First-principles data

PET-OMat-S (machine-learned potential) predicts that Nb2W3C2N3 (space group P3m1) has a bulk modulus K of 337 GPa.